r²SCAN predicts that Ca5S6Sr (C2/m, No. 12) has a mean bond length between the S site and its 6 nearest neighbours of 2.879 Å. r²SCAN gives BRu (P6_3/mmc, No. 194) a volume of 10.2 Å³/atom. r²SCAN gives Cd4Zn3S6Se (R3m) (+1% biaxial strain in the (0001) plane, other dimensions held) (remark: without LO-TO splitting) a highest Γ-point phonon frequency of 327 cm^-1. HISS predicts that AlC2Hf (P4/mmm, No. 123) (+1.2% uniaxial strain parallel to [001]) (remark: without LO-TO splitting) has a highest Γ-point phonon frequency of 653 cm^-1. SevenNet-l3i5 (machine-learned potential) predicts that BaNiRhGe2 (I-4m2) (remark: doubtful: it relaxed to a cell whose proportions differ from the given one's by over 8%) has a polycrystalline shear modulus in the Voigt-Reuss-Hill approximation of 18.47 GPa, a Hill Young's modulus EH of 49.06 GPa, an elastic constant C11 of 89.23 GPa, an elastic constant C12 of 29.40 GPa, an elastic constant C13 of 38.12 GPa and an elastic constant C33 of 50.93 GPa. PET-OMAD-S (machine-learned potential) gives Cu5W (P-62m, No. 189) a volume of 12.1 Å³/atom. PET-OMat-S (machine-learned potential) predicts that CSi3Sn2 (Imm2, No. 44) has a highest Γ-point phonon frequency of the simulation cell of 493.8 cm^-1. TPSS gives AlAs2B (R3m, No. 160) (biaxially strained by +2% in the (0001) plane) a calculated direct gap Eg,dir of 0.432 eV.